Calculated properties

- O vacancy with added F near the amorphous Al2O3/amorphous In3GaZn2O8 interface, 1.3 Å from interface 1 on the amorphous In3GaZn2O8 side: r2SCAN (remark: one site in one model; a nearby site is lower; a lower state of another sort isn't counted; a lower structure may be missing; not checked against measurements) F binding energy relative to interstitial F 5.9 Å into a-In3GaZn2O8, positive if bound, EF at the VBM of a-In3GaZn2O8 1.30 eV, Eb(F) referenced to F interstitial 5.9 Å inside a-In3GaZn2O8, bound > 0, EF = midgap of a-In3GaZn2O8 1.30 eV, F binding energy relative to interstitial F 5.9 Å into a-In3GaZn2O8, positive if bound, EF at the CBM of a-In3GaZn2O8 1.30 eV